First-principles data

| compound | symmetry | system | method | remark | result |
|---|---|---|---|---|---|
| RbO | Cmce | - | r²SCAN | - | mean electronic relative permittivity 2.604; long-wavelength refractive index (mean over directions) 1.614 |
| Zn₄InGaO₇ | P6₃/mmc | - | r2SCAN+D3(BJ)-ATM | - | mean electronic relative permittivity 4.152; long-wavelength refractive index (mean over directions) 2.038 |
| Cs₄BeBi₂ | R3̄m | - | r²SCAN | doubtful | mean electronic relative permittivity 4.895; long-wavelength refractive index (mean over directions) 2.212 |
| HgZn₂S₃ | R3m | - | PBEsol | doubtful | mean electronic relative permittivity 7.552; long-wavelength refractive index (mean over directions) 2.748 |
| Y₂ScInN₄ | Pmmm | - | PBEsol | doubtful | mean electronic relative permittivity 10.65; long-wavelength refractive index (mean over directions) 3.264 |
| Mg₃Hf₂TiIr₃Al₃ | Imm2 | -0.75% biaxial strain in the (001) plane | PBEsol | doubtful | mean electronic relative permittivity 19.16; long-wavelength refractive index (mean over directions) 4.377 |
| YAsO3 | R3m | - | HLE16 | - | mean electronic relative permittivity 2.933; long-wavelength refractive index (mean over directions) 1.712; birefringence (extraordinary less ordinary index) -0.109 |
| SrCaGaSbO6 | I-4 | - | r2SCAN+D3(BJ) | - | mean electronic relative permittivity 3.927; long-wavelength refractive index (mean over directions) 1.982; birefringence (extraordinary less ordinary index) 0.018 |